First-principles data

At the r²SCAN+D3(BJ) level, beta-tetrathiafulvalene (C6H4S4) (under 3 GPa pressure) shows a directionally averaged hole effective mass (harmonic mean) of 1.694 m0.
At the DFT (PBEsol) level, triclinic KGaBr6 in P1 (remark: doubtful) shows a directionally averaged hole effective mass (harmonic mean) of 3.264 m0.
At the SCAN level, cubic Cd3ZnS4 in P-43m shows a directionally averaged hole effective mass (harmonic mean) of 0.368 m0.
At the DFT (PBEsol) level, rhombohedral Mg2Ge2S3Se in R-3m shows a directionally averaged hole effective mass (harmonic mean) of 0.441 m0.
At the DFT-LDA level, orthorhombic NaMg3CdP3 in Pmm2 shows a directionally averaged hole effective mass (harmonic mean) of 0.398 m0.
At the PBEsol+D3 level, monoclinic C5H8NO3PSe in P21/c (remark: doubtful) shows a directionally averaged hole effective mass (harmonic mean) of 5.545 m0.
According to r²SCAN+D3(BJ), Xe in Im-3m (+1.2% shear strain between [001] and [110]) (remark: doubtful) has a directionally averaged hole effective mass (harmonic mean) of 1.601 m0.
At the DFT (PBEsol) level, CdTiWO6 in P-31c shows a directionally averaged hole effective mass (harmonic mean) of 0.978 m0, a shear modulus (VRH average) of 53.59 GPa, a Young's modulus (Voigt–Reuss–Hill average) of 141.5 GPa, a C11 of 282.5 GPa and a C12 of 146.1 GPa.
According to DFT (PBEsol), monoclinic Ba2N6BrF in Pm (remark: doubtful) has a directionally averaged hole effective mass (harmonic mean) of 4.392 m0.
According to r2SCAN meta-GGA, triclinic Zn4Cd6SeSTe8 in P1 ((001) biaxial strain, ε∥ = +1%, ε⊥ = 0) has a directionally averaged hole effective mass (harmonic mean) of 0.232 m0, a strain energy of 1.633 meV atom⁻¹ and a ⟨σ∥⟩ (tension positive) of 1.006 GPa.
At the rev-vdW-DF2 level, monoclinic Zr4SnS10 in C2/m shows a directionally averaged hole effective mass (harmonic mean) of 0.688 m0.
At the r²SCAN+D3(BJ)-ATM level, monoclinic C6H3F3 in C2/c (under 1 GPa pressure) (remark: doubtful) shows a directionally averaged hole effective mass (harmonic mean) of 4.428 m0.
At the DFT (PBEsol) level, rhombohedral YLuO3 in R-3c shows a directionally averaged hole effective mass (harmonic mean) of 0.859 m0.
According to r2SCAN meta-GGA, ilmenite LiNbO3 has a directionally averaged hole effective mass (harmonic mean) of 1.750 m0.
According to r²SCAN+rVV10, 2H-MoTe2 in P63/mmc (+0.75% biaxial strain in the (11-20) plane) has a directionally averaged hole effective mass (harmonic mean) of 1.365 m0, a strain energy of 0.792 meV atom⁻¹ and a ⟨σ∥⟩ (tension positive) of 0.646 GPa.
According to vdW-DF-C09, monoclinic Al2IBr in C2/m has a directionally averaged hole effective mass (harmonic mean) of 0.265 m0.
At the r²SCAN+D3(BJ) level, triclinic C6H8N10O10 in P-1 (under biaxial strain of +0.5% in the (001) plane) (remark: doubtful: the cell may not be fully relaxed) shows a directionally averaged hole effective mass (harmonic mean) of 2.673 m0 and a strain energy of 0.069 meV atom⁻¹.
According to DFT (PBEsol), monoclinic NaBiW2S8 in C2/m (remark: doubtful) has a directionally averaged hole effective mass (harmonic mean) of 1.112 m0.
At the rVV10 level, triclinic C6H2B2Cl2O4 in P-1 (under 4 GPa pressure) (remark: doubtful) shows a directionally averaged hole effective mass (harmonic mean) of 1.265 m0.
According to DFT-LDA, rhombohedral Mg2AsBiO6 in R3 (lattice fixed to that of Mg2ScBiO6) has a directionally averaged hole effective mass (harmonic mean) of 2.598 m0.
According to r2SCAN meta-GGA, tetragonal SrCu2O4 in I41/a ([110]–[001] shear strain: +2.4%) (remark: doubtful: two programs disagree under PBEsol) has a directionally averaged hole effective mass (harmonic mean) of 5.613 m0.
According to DFT (PBEsol), monoclinic In4Ga2AlAs7 in C2 (under biaxial strain of -1.6% in the (001) plane) (remark: doubtful: the gap is so narrow that the bands may be inverted) has a directionally averaged hole effective mass (harmonic mean) of 0.046 m0.
At the rev-vdW-DF2 level, tetragonal Bi2OS2 in P4/nmm ((001) biaxial strain, ε∥ = -2.25%, ε⊥ = 0) shows a directionally averaged hole effective mass (harmonic mean) of 0.176 m0, a strain energy of 16.17 meV atom⁻¹ and a ⟨σ∥⟩ (tension positive) of -5.293 GPa.
According to r²SCAN-L, hexagonal LaHI2 in P63/mmc has a directionally averaged hole effective mass (harmonic mean) of 2.295 m0.